Computed values

Task: estimate the DFT (r2SCAN) result for Hf2Ti10Mo4N15 (I4/mmm, #139).
Answer: modulus of elasticity in shear 181 GPa and modulus of elasticity 452 GPa

Task: estimate the DFT (r2SCAN) result for Y5ZrAl3Si6 (Imm2, #44).
Answer: modulus of elasticity in shear 71 GPa and modulus of elasticity 172 GPa

Task: estimate the DFT (r2SCAN) result for BaLuAgSe3 (Cmcm).
Answer: modulus of elasticity in shear 26 GPa and modulus of elasticity 67 GPa

Q: What does DFT (r2SCAN) give for SrRh6As4 (P-6m2, #187)?
A: The modulus of elasticity in shear is 66 GPa and the modulus of elasticity is 175 GPa.

Q: What does DFT (r2SCAN) give for Zr4W3Re5 (R-3m)?
A: The modulus of elasticity in shear is 66 GPa and the modulus of elasticity is 182 GPa.

Q: What does r2SCAN+rVV10 give for La3PbC (Pm-3m, #221)?
A: The modulus of elasticity in shear is 44 GPa and the modulus of elasticity is 107 GPa.

Task: estimate the DFT (r2SCAN) result for Co2MnFeS4 (I-4, #82).
Answer: modulus of elasticity in shear 26 GPa and modulus of elasticity 68 GPa

Task: estimate the DFT (r2SCAN) result for CaZr12C8O8 (R-3m, #166).
Answer: modulus of elasticity in shear 81 GPa and modulus of elasticity 196 GPa

Q: What does DFT (r2SCAN) give for Co3Ni2Ge3B (P63/mcm)?
A: The modulus of elasticity in shear is 47 GPa and the modulus of elasticity is 128 GPa.

Task: estimate the DFT (r2SCAN) result for Ca3Ga2Te2O12 (P1, #1).
Answer: modulus of elasticity in shear 81 GPa and modulus of elasticity 208 GPa

Task: estimate the r2SCAN+rVV10 result for Li2Ag4Ca3Mg3F18 (P4/mmm).
Answer: modulus of elasticity in shear 39 GPa and modulus of elasticity 101 GPa

Q: What does DFT (r2SCAN) give for barium trititanate (BaTi3O7) (P21/m, #11)?
A: The modulus of elasticity in shear is 64 GPa and the modulus of elasticity is 161 GPa.

Q: What does r2SCAN+U+rVV10 give for NaNi2CoO6 (P2/m, #10)?
A: The modulus of elasticity in shear is 48 GPa and the modulus of elasticity is 118 GPa.

Task: estimate the DFT (r2SCAN) result for boron nitride (BN) (P63/mmc, #194).
Answer: modulus of elasticity in shear 90 GPa and modulus of elasticity 219 GPa
Experimentally, BN (P63/mmc) has a Young's modulus of 85.5 GPa (hexagonal, ceramic, 298 K, hot-pressed, parallel to pressing direction). Experimentally, BN (cubic, F-43m) has a shear modulus of 405 GPa (polycrystal, 298 K).

Task: estimate the DFT (r2SCAN) result for BaAu2Sn (P63/mmc, #194).
Answer: modulus of elasticity in shear 18 GPa and modulus of elasticity 49 GPa

Q: What does DFT (r2SCAN) give for Fe7Co9 (Pm-3m)?
A: The modulus of elasticity in shear is 100 GPa and the modulus of elasticity is 258 GPa.

Q: What does DFT (r2SCAN) give for TiO2 (Pbca)?
A: The modulus of elasticity in shear is 106 GPa and the modulus of elasticity is 273 GPa.
Experimentally, TiO2 (rutile, P42/mnm) has a Young's modulus of 283 GPa (ceramic). Experimentally, TiO2 (tetragonal) has a shear modulus of 113 GPa (293 K, polycrystal average from single-crystal data).

Task: estimate the DFT (r2SCAN) result for RuRh7As4 (P-43m, #215).
Answer: modulus of elasticity in shear 74 GPa and modulus of elasticity 199 GPa

Q: What does DFT (r2SCAN) give for Ba2Sc2O5 (P4/mmm)?
A: The modulus of elasticity in shear is 50 GPa and the modulus of elasticity is 132 GPa.

Q: What does r2SCAN+U give for CsMo(SO4)2 (P-3, #147)?
A: The modulus of elasticity in shear is 19 GPa and the modulus of elasticity is 46 GPa.

Q: What does DFT (r2SCAN) give for Ni2BeB3 (Cmcm, #63)?
A: The modulus of elasticity in shear is 87 GPa and the modulus of elasticity is 231 GPa.

Task: estimate the DFT (r2SCAN) result for Ti2TaW2C5 (P63/mmc, #194).
Answer: modulus of elasticity in shear 225 GPa and modulus of elasticity 551 GPa

Q: What does r2SCAN+U+rVV10 give for MnCrHfO7 (R-3, #148)?
A: The modulus of elasticity in shear is 44 GPa and the modulus of elasticity is 105 GPa.

Q: What does DFT (r2SCAN) give for boron arsenate (BAsO4) (C2221, #20)?
A: The modulus of elasticity in shear is 56 GPa.